First-principles data

DFT-HSE06 predicts that the (110) surface plane of InLaMgSr (space group F-43m, #216) (thickness t = 8.4 Å) has a calculated band gap of 0.00 eV.
r2SCAN+D3(BJ) predicts that the (100) surface plane of N4TiW3 (space group Imm2, #44) (thickness t = 5.7 Å) has a density of states within about 0.2 eV of the Fermi level of 0.616 states/eV per atom.
DFT-PBEsol predicts that AlO6RuSr (space group P312, #149) (remark: doubtful: the moment doesn't fit the electron count, so bands are partly filled on this k-mesh) has a density of states within about 0.4 eV of the Fermi level of 0.460 states/eV per atom, a spin polarisation near the Fermi level of 31.01 % and a largest spin moment on one atom of 0.484 μB.
DFT-r2SCAN gives Hf2Pt3Se5Te5 (space group Cm, #8) a density of states within about 0.4 eV of the Fermi level of 0.283 states/eV per atom.
PET-OMAD-S (machine-learned potential) predicts that Y2AuSi2 (space group P4/mbm) (remark: without LO-TO splitting) has a highest zone-center phonon frequency of 393 cm-1.
DFT-r2SCAN predicts that Ru_V in zircon lutetium vanadate (1-in-6 replacement) has a lattice constant a of 7.026 Å, a lattice constant c of 6.259 Å, a mean distance from the doped site to its 4 nearest neighbours of 1.808 Å and a change in volume per atom of 0.985 %.
DFT-HSE06 predicts that Ba_Sr in Au4SnSr (space group F-43m, #216) (1-in-4 replacement) (remark: doubtful: it includes the strain energy of another functional's geometry) has a substitution energy of 0.24 eV.
DFT-r2SCAN predicts that LaY4 (space group R-3m) has a lattice constant a of 3.642 Å and a lattice constant c of 44.30 Å.
DFT-r2SCAN gives the (100) surface plane of Ir3Ni7 (space group C2/m, #12) (thickness t = 12.6 Å) a surface energy of 2.89 J/m2.
DFT-PBEsol predicts that Mg8Nb3O18Ta (space group P3, #143) has a volume of 10.7 Å³/atom.
SevenNet-l3i5 (machine-learned potential) gives gallium orthoniobate (GaNbO4) (space group Pnc2, #30) (remark: without LO-TO splitting) a highest zone-center phonon frequency of 806 cm-1.
r2SCAN+rVV10 gives Pt_Ir (site 1 of 2) in Co3Ir3W2 (space group Amm2, #38) (1-in-12 replacement) a density of states within about 0.4 eV of the Fermi level of 0.546 states/eV per atom, a spin polarisation near the Fermi level of 9.94 %, a net spin moment of the cell of 12.59 μB and a largest spin moment on one atom of 1.450 μB.